{"compound": "ordered BaGa2Sn0.5Ge1.5", "space_group": "P-4m2", "method": "r²SCAN", "states at Fermi level with spin-orbit coupling [per eV per atom]": 0.32}
{"compound": "Ta2Cr4Si5", "space_group": "Ibam", "method": "r²SCAN", "states at Fermi level with spin-orbit coupling [per eV per atom]": 0.53, "cohesive energy with spin-orbit coupling [eV/atom]": 5.13}
{"compound": "Pd3PtCu6", "space_group": "P21/m", "method": "r²SCAN", "states at Fermi level with spin-orbit coupling [per eV per atom]": 0.25}
{"compound": "Ta4W3Pt", "space_group": "Pmmm", "method": "r²SCAN", "states at Fermi level with spin-orbit coupling [per eV per atom]": 0.52, "cohesive energy with spin-orbit coupling [eV/atom]": 7.48}
{"compound": "Sc9Hf2Zr", "space_group": "P4/mmm", "method": "r²SCAN", "states at Fermi level with spin-orbit coupling [per eV per atom]": 1.07, "cohesive energy with spin-orbit coupling [eV/atom]": 4.37}
{"compound": "ScPtSi", "space_group": "P-62m", "method": "r²SCAN", "states at Fermi level with spin-orbit coupling [per eV per atom]": 0.39, "cohesive energy with spin-orbit coupling [eV/atom]": 5.81}
{"compound": "Ir3GaAl2", "space_group": "P4/mmm", "method": "r²SCAN", "states at Fermi level with spin-orbit coupling [per eV per atom]": 0.21}
{"compound": "PdPt14Ga", "space_group": "Amm2", "method": "r²SCAN", "states at Fermi level with spin-orbit coupling [per eV per atom]": 1.40}